Computed values

Q: What does DD-PBE0 on HSE06 geometries give for a chromium-on-titanium substitution (CrTi) in antiferrodistortive strontium titanate (charge 0, spin 1, about C1 symmetry, nucleus: Cr with 6 O at 1.80 to 2.01 Å, part of the defect and with the most spin) (remark: transition-metal guests' couplings missed their lab check; some of the distortion may be the host's own; the orbital term is left out, and may be large)?
A: The isotropic ⁵³Cr hyperfine coupling constant is 28.6 MHz and the anisotropic hyperfine constant b of ⁵³Cr (A∥ = a + 2b) is -12.9 MHz.

Task: estimate the HSE06 hybrid DFT result for a chromium-on-lanthanum substitution (CrLa) in A-type lanthanum oxide (charge +1, spin 1, about C3v symmetry, nucleus: Cr with 4 O at 1.77 to 1.82 Å, part of the defect and with the most spin) (remark: transition-metal guests' couplings missed their lab check; the orbital term is left out, and may be large).
Answer: isotropic ⁵³Cr hyperfine coupling constant 24.7 MHz and anisotropic hyperfine constant b of ⁵³Cr (A∥ = a + 2b) -11.5 MHz

Task: estimate the DD-PBE0 on HSE06 geometries result for a chromium-on-silicon substitution (CrSi) in 3C-silicon carbide (3C polytype, charge +1, spin 1/2, about D2d symmetry, nucleus: Cr with 4 C at 1.89 to 1.90 Å, part of the defect and with the most spin) (remark: transition-metal guests' couplings missed their lab check; the orbital term is left out, and may be large).
Answer: isotropic ⁵³Cr hyperfine coupling constant 16.7 MHz and anisotropic hyperfine constant b of ⁵³Cr (A∥ = a + 2b) 22.5 MHz